Computed values

PBE predicts that CaPb3 in Pm-3m (remark: doubtful) has a density of states within about 0.4 eV of the Fermi level of 0.462 states/eV per atom.
LDA predicts that a neutral Al vacancy in GaAlAs2 in Pmc21 (32-atom cell, from the pure elements) (remark: doubtful: it includes the strain energy of another functional's geometry) has a formation energy of 4.2 eV.
LDA predicts that the (010) surface of PdNiGe2 in Pmc21 (5.9 Å film) has a surface energy of 1.8 J/m².
r2SCAN gives Ti at the Hf position in Hf2CO in R-3m (1 in 14) a density of states within about 0.4 eV of the Fermi level of 0.271 states/eV per atom.
HSE06 gives a (10-10)-oriented surface of greenockite (CdS) (14.3 Å film) a computed smallest direct gap of 2.414 eV. Experiment gives bulk CdS (wurtzite, P63mc) a band gap of 2.5 eV (bulk).
PW91 gives W2MoSi3Ge3 in C2 (remark: doubtful: it includes the strain energy of another functional's geometry) an energy of mixing from W2MoSi6 and W2MoGe6 in the C222 structure of 33.67 meV/atom.
PBEsol predicts that LiAsSe2 in Cc has a shortest distance between two atoms of 2.344 Å.
PBE predicts that a (10-10) film of Sc2VN3 (about 8 Å thick ({211} on the underlying cubic axes), with In for the outermost Sc) has a work function of 4.7 eV.